Simulation summary

Formula  Case  Theory  Remark  Ru 3d5/2 core-level binding energy relative to EF (calibrated against one experimental peak) [eV]  Ru 3d5/2 core-level shift with respect to the substrate line [eV]
pristine Ru(0001)  surface Ru atom (bonded to H and 9 Ru, and to Se of the adsorbate; 0.1 Å above the adsorbate-free surface's top heavy atom; one of 2 alike) beside reacted H2Se (split into Se (on Ru) and 2 × H (on Ru)), adsorbate coverage of 0.99 per nm²  RPBE ΔSCF on r2SCAN+rVV10 geometries  its lab check passed, but had no case like this; other products may be lower  279.77  -0.23